Calculated properties

| Compound | Symmetry | Functional | Result |
|---|---|---|---|
| TlYMnSe3 | Cmcm | r2SCAN+rVV10 | electron mass (along c) 1.4 m_e; electron mass (along a) 3.9 m_e; electron mass (along b) 4.0 m_e |
| C8H10BLiO10 | P-1 | r2SCAN+rVV10 | elastic constant (C11) 33.4 GPa; elastic constant (C12) 7.9 GPa; elastic constant (C13) 6.5 GPa; elastic constant (C22) 17.2 GPa; elastic constant (C23) 6.4 GPa; elastic constant (C33) 23.5 GPa |
| Y5SbS4 | Immm | r²SCAN | states at the Fermi level 0.43 per eV per atom |
| Li3Sc(BO3)2 | P21/c | r²SCAN | mean electron effective mass 2.50 m_e |
| Sr2Ag4Zn3In | P-4m2 | r²SCAN | mean Bader charge (Sr) 1.41 e; mean Bader charge (Ag) -0.66 e; mean Bader charge (Zn) -0.07 e; mean Bader charge (In) 0.03 e |
| Ca3Ga8 | Immm | r²SCAN | states at the Fermi level 0.32 per eV per atom |
| Ti3Cu4In2 | P-3m1 | r²SCAN | mean Bader basin volume (Ti) 11.8 Å³; mean Bader basin volume (Cu) 15.8 Å³; mean Bader basin volume (In) 19.4 Å³ |
| Ba2Mg3In2 | C2/m | r²SCAN | bulk modulus 28 GPa |